Compound & Space group & Case & Method & Remark & Surface energy [J/m2] \\
\hline
CaPtP & Pmc2₁ & (110) face, 11.5 Å thick film & PET-OMat-S (machine-learned potential) & - & 1.06 \\
Sc₃Rh₂Al & P4/mmm & (110) face, 9.1 Å thick film & r²SCAN & - & 1.58 \\
GaSn₂Sb & I-42d & (110) face, 9.0 Å thick film & HSE06 & doubtful: it includes the strain energy of another functional's geometry & 0.61 \\
TaVGe & P4/nmm & (100) face, 8.9 Å thick film & r²SCAN & - & 2.57 \\